DFT results

| Crystal | Space group | Functional | Result |
|---|---|---|---|
| CoNiGa8 | P4/mmm | r2SCAN | density ρ 6.66 g/cm^3; formation energy ΔE_cp relative to the most competing phases 83 meV atom⁻¹; cohesive energy 3.31 eV atom⁻¹; DOS at E_F 0.50 per eV per atom |
| monoclinic Tl₂Pb₂O₃ | #14 | r2SCAN | density ρ 9.24 g/cm^3; formation energy ΔE_cp relative to the most competing phases 63 meV atom⁻¹; cohesive energy 3.55 eV atom⁻¹ |
| trigonal KMoO₂F | #152 | r²SCAN+rVV10 | density ρ 4.77 g/cm^3; formation energy ΔE_cp relative to the most competing phases 78 meV atom⁻¹; cohesive energy 5.10 eV atom⁻¹; DOS at E_F 0.10 per eV per atom |
| Zr2Nb4In | I4/mmm | r²SCAN+rVV10 | density ρ 8.05 g/cm^3; formation energy ΔE_cp relative to the most competing phases 45 meV atom⁻¹; cohesive energy 6.07 eV atom⁻¹; DOS at E_F 1.13 per eV per atom |
| monoclinic Cs₂AuPO₄ | #12 | r2SCAN | density ρ 4.60 g/cm^3; cohesive energy 4.37 eV atom⁻¹ |
| LaCu7O12 | Im-3 | r²SCAN+U | density ρ 6.62 g/cm^3; formation energy ΔE_cp relative to the most competing phases 83 meV atom⁻¹ |
| orthorhombic WAlAs | #43 | HSEsol | density ρ 10.93 g/cm^3; formation energy ΔE_cp relative to the most competing phases 336 meV atom⁻¹ |
| trigonal W₂TeSe₃ | #156 | r²SCAN+rVV10 | density ρ 9.29 g/cm^3; formation energy ΔE_cp relative to the most competing phases 32 meV atom⁻¹; cohesive energy 5.02 eV atom⁻¹ |